{"formula": "chalcopyrite zinc tin phosphide", "sg": "I-42d", "xc": "LDA+U", "theoretical widest gap near the Fermi level [eV]": 0.847, "theoretical gap between filled and empty levels [eV]": 0.847, "experiment": "band gap = 1.45 eV (298 K)"}